ordered Hf$_{0.5}$Zr$_{0.5}$O$_{2}$ in P$\bar{1}$, substitutional B on the Zr site (BZr), alloy with ordered site occupancies by r2SCAN meta-GGA => unpaired electrons (charge +3) 0.0, unpaired electrons (charge 0) 1, unpaired electrons (charge -1) 0.0
alpha-Ga$_{2}$O$_{3}$, interstitial Mo atom (Mo$_{i}$) by r2SCAN meta-GGA (remark: the spin is unsure; a lower state may be missing; the guest may have taken a host atom's site) => unpaired electrons (charge +6) 0.0, unpaired electrons (charge +5) 1, unpaired electrons (charge +4) 2, unpaired electrons (charge +3) 3, local moment on the Mo atom (charge +5, in its PAW sphere) 0.85 μB, local moment on the Mo atom (charge +4, in its PAW sphere) 1.69 μB
zinc indium gallium oxide ZnInGaO$_{4}$ in R3m, substitutional Re on the In site (ReIn) by r2SCAN meta-GGA (remark: the spin is unsure) => unpaired electrons (charge +4) 0.0, unpaired electrons (charge +3) 1, unpaired electrons (charge +2) 2, unpaired electrons (charge +1) 3, local moment on the Re atom (charge +3, in its PAW sphere) 0.81 μB, local moment on the Re atom (charge +2, in its PAW sphere) 1.68 μB
B-Nb$_{2}$O$_{5}$ in C2/c, substitutional P on the O site (PO), 4e position, CN = 2 (Nb), average neighbour distance 1.93 Å by r2SCAN meta-GGA => unpaired electrons (charge +5) 0.0, unpaired electrons (charge +4) 1
cubic CaF$_{2}$, interstitial Na atom (Na$_{i}$) by r2SCAN meta-GGA (remark: a lower state may be missing) => unpaired electrons (charge +1) 0.0, unpaired electrons (charge 0) 1
cubic diamond (C), Ti on a lattice site (TiC) by r2SCAN meta-GGA => unpaired electrons (charge +1) 1, unpaired electrons (charge 0) 0.0, unpaired electrons (charge -1) 1, local moment on the Ti atom (charge +1, in its PAW sphere) 0.30 μB, local moment on the Ti atom (charge -1, in its PAW sphere) 0.74 μB
tetragonal TiBaO$_{3}$ in P4mm, substitutional In on the Ba site (InBa) by r2SCAN meta-GGA (remark: the perfect host is probably unstable at 0 K) => unpaired electrons (charge +1) 0.0, unpaired electrons (charge 0) 1, unpaired electrons (charge -1) 0.0, local moment on the In atom (charge 0, in its PAW sphere) 0.44 μB
zinc telluride ZnTe in F$\bar{4}$3m, substitutional As on the Zn site (AsZn) by r2SCAN+rVV10 => unpaired electrons (charge +1) 0.0, unpaired electrons (charge 0) 1, unpaired electrons (charge -1) 0.0, unpaired electrons (charge -3) 0.0, local moment on the As atom (charge 0, in its PAW sphere) 0.33 μB